We ran hybrid DFT (HSE06) on Y on Al's site next to a vacancy of Al in alpha-Al2O3 [R-3c] (charge 0, spin 1/2, about C1 symmetry, nucleus: Al with 6 O at 1.82 to 2.00 Å, 1.87 Å from the atom with the most spin) (remark: a lower, rearranged state exists; the isotropic part lacks core polarization) and found that its smallest-magnitude principal value of the ²⁷Al hyperfine tensor is -21.6 MHz, its aluminum-27 A-tensor principal value ranked second by magnitude is -24.9 MHz and its principal ²⁷Al hyperfine coupling of largest magnitude is -25.7 MHz.